First-principles data

r2SCAN+rVV10 predicts that full-Heusler TaFe2Al (Fm-3m) has a compression modulus of 244 GPa.
PBEsol gives PtRuS4 (Cmmm, #65) (in the unit cell of RuSnS4) a density of states N(E) averaged over approximately EF ± 0.2 eV of 1.045 states/eV per atom.